DFT results

Calculations on Sb substituting for Pt (site 2 of 3) in PtS (P42/m) (1 in 16) with LDA (remark: doubtful: it includes the strain energy of another functional's geometry) yield a substitution energy of 1.1 eV.
With SevenNet-l3i5 (machine-learned potential), we obtain for Se replacing Sb (site 2 of 5) in Be1 Sb2 (C2/c, #15) (1 in 32) a substitution energy of -0.8 eV.
With HISS, we obtain for the (100) face of Co1 La1 Sb2 (P4/nmm, #129) (8.7 Å film) (remark: doubtful: it includes the strain energy of another functional's geometry) a surface energy of 0.9 J/m2.
Calculations on the (010) face of Cd2 Te3 Zn1 (Cc, #9) (20.2 Å film) with bond-order (force field) yield a surface energy of 0.6 J/m2.
With r2SCANh, we obtain for Ce replacing W in Ba3 O9 W2 (R-3c, #167) (1 in 4) a calculated widest gap near the Fermi level of 2.510 eV, a calculated gap between filled and empty levels of 1.139 eV, a net spin moment of the cell of 2 μB and a largest spin moment on one atom of 0.431 μB.
Calculations on Cu substituting for Ir in Ti4IrAu (P4/mmm) (1 in 4) with r²SCAN yield a lattice constant a of 3.026 Å, a lattice constant c of 10.58 Å, a mean distance from the doped site to its 8 nearest neighbours of 2.668 Å and a change in volume per atom of -0.070 %.
Calculations on the (100) surface of ZrNbGa (P4/nmm) (5.7 Å film) with optB88-vdW (remark: doubtful: it includes the strain energy of another functional's geometry) yield a surface energy of 2.2 J/m2.
Calculations on neutral U on the Ni site (6-fold site) in AuBe5-type UNi$_5$ (24-atom cell) with HSE06 yield a calculated gap between filled and empty levels of 0.000 eV.
With r²SCAN, we obtain for the (10-10) surface of FePt2 (P63/mmc) (14.9 Å film) a calculated band gap of 0.0 eV.
Calculations on a neutral Sb-on-As antisite (next to 4 Al) in GaAl3As2Sb2 (R3m) (32-atom cell, from the pure elements) with GGA-PBEsol yield a formation energy of 0.6 eV.
With WC, we obtain for As1 Sc4 Se4 (I4/m, #87) a density of states within about 0.4 eV of the Fermi level of 0.337 states/eV per atom.
With r²SCAN, we obtain for Bi replacing Mg in bridgmanite (MgSiO$_3$) (1 in 8) a substitution energy of 10.1 eV.
Calculations on a neutral Si monovacancy (site 1 of 8) in Hf1 Ni2 Si8 Ti1 (P1, #1) (36-atom cell, from the pure elements) with GGA-PBEsol (remark: doubtful: a label or description may not fit the structure that was computed) yield a formation energy of 1.1 eV.
With HSE06, we obtain for the (100) face of B1 Cr1 W1 (Immm, #71) (6.1 Å film) a calculated band gap of 0.0 eV.
With r²SCAN, we obtain for the (100) face of Ag1 Cu1 In2 Se4 (I-42m, #121) (5.9 Å film) a surface energy of 0.8 J/m2.
With HSE06, we obtain for a neutral Ru vacancy (next to 8 Si) in Ru8GeSi7 (P4/mmm) (32-atom cell) a density of states within about 0.4 eV of the Fermi level of 0.203 states/eV per atom.